With DFT (r2SCAN), we obtain for Zr5CoSn3 (space group P63/mcm) a resistivity times mean free path along worst axis of 37.2 ×10⁻¹⁶ Ω m² and a spin polarisation of current of -3 %.